## ZnCl<sub>2</sub> (P4<sub>2</sub>/nmc, tetragonal)
RPBE//rev-vdW-DF2 results
remark: not checked against measurements; has imaginary modes
enthalpy of formation at 298 K from solid Zn and Cl<sub>2</sub> gas at 1 bar (harmonic approximation): -1.098 eV/atom

## Sc<sub>2</sub>C<sub>3</sub> (I-43d, cubic)
RPBE//rev-vdW-DF2 results
remark: not checked against measurements; has imaginary modes
enthalpy of formation at 298 K (harmonic approximation): -0.284 eV/atom

## wurtzite CuH
optB88-vdW//rev-vdW-DF2 results
remark: not checked against measurements
enthalpy of formation at 298 K from solid Cu and H<sub>2</sub> gas at 1 bar (harmonic approximation): 0.155 eV/atom

## Hf<sub>2</sub>Si (I4/mcm, tetragonal)
optB88-vdW//rev-vdW-DF2 results
enthalpy of formation at 298 K (harmonic approximation): -0.672 eV/atom

## Ir2Zn11 (I-43m)
r2SCAN+rVV10//rev-vdW-DF2 results
remark: not checked against measurements
enthalpy of formation at 298 K (harmonic approximation): -0.221 eV/atom

## TiSi2-type Al<sub>2</sub>Ru
rev-vdW-DF2 results
enthalpy of formation at 298 K (harmonic approximation): -0.681 eV/atom

## Sc<sub>3</sub>P<sub>2</sub> (Pnma, orthorhombic)
RPBE//rev-vdW-DF2 results
remark: not checked against measurements
formation enthalpy at 298 K including harmonic vibrational contributions, with solid Sc and black phosphorus as reference states: -1.277 eV/atom

## WCl5 (C2/m)
rev-vdW-DF2 results
remark: not checked against measurements; open d shells are described poorly without a U
enthalpy of formation at 298 K from solid W and Cl<sub>2</sub> gas at 1 bar (harmonic approximation): -0.991 eV/atom

## Nb5P3 (Pnma)
RPBE//rev-vdW-DF2 results
remark: not checked against measurements
formation enthalpy at 298 K including harmonic vibrational contributions, with solid Nb and black phosphorus as reference states: -0.897 eV/atom

## PtI<sub>3</sub> (C2/c, monoclinic)
rev-vdW-DF2 results
remark: not checked against measurements
enthalpy of formation at 298 K from solid Pt and I2 gas at 1 bar (harmonic approximation): -0.417 eV/atom

## Nb5N6 (P63/mcm)
optB88-vdW//rev-vdW-DF2 results
remark: not checked against measurements
enthalpy of formation at 298 K from solid Nb and N<sub>2</sub> gas at 1 bar (harmonic approximation): -1.279 eV/atom

## Al<sub>3</sub>Cu<sub>2</sub> (P-3m1, trigonal)
rev-vdW-DF2 results
enthalpy of formation at 298 K (harmonic approximation): -0.167 eV/atom